[PBEsol] Zr diffusion along the Σ13 (320)[001] symmetric tilt grain boundary in fcc Cu (remark: the same calculation in r2SCAN missed its lab check): diffusion activation energy along [001], including any defect formation = 1.57 eV, diffusion activation energy along [2-30], including any defect formation = 2.27 eV
[RPBE//rev-vdW-DF2] reaction Hf(N(CH3)2)4(NH)* + H* → Hf(N(CH3)2)3(NH)* + HN(CH3)2* on Hf/N-terminated HfN(100) (remark: a much lower path may exist): energy barrier measured from the isolated adsorbed reactants = 1.99 eV